Computed values

* GeSb<sub>2</sub>Te<sub>4</sub>, silicon substituting for antimony (Si<sub>Sb</sub>) (site 2 of 2) in a sheet, 12.5% Si doping: PBEsol (remark: doubtful) work function 4.69 eV
* B2NAs (C2/m), O substituting for N, under +3% of biaxial strain in the (010) plane (on the ordered crystal's own axes), 12.5% O: GFN1-xTB (tight binding) DOS near E<sub>F</sub> (about ±0.4 eV) 0.139 states/eV per atom
* AgPS<sub>3</sub> (C2/m, #12): HSE06@PBE theoretical min. direct gap 2.761 eV
* ZnHfO<sub>3</sub> (R3c, #161): PBE0 theoretical E<sub>g</sub> 6.16 eV